1. AlGa3N4 [R3m], under uniaxial strain of +1.6% in the [11-20] direction, other dimensions fixed: HSE lowest Γ-point phonon frequency excluding acoustic modes (imaginary reported as negative) 108.7 cm-1